Simulation summary

[HSE] PtNi4 in I4/mmm, no spin: volume = 11 Å³ per atom
[evGW0@r2SCAN] ScB2N3 in P63/m: theoretical band gap = 2.5 eV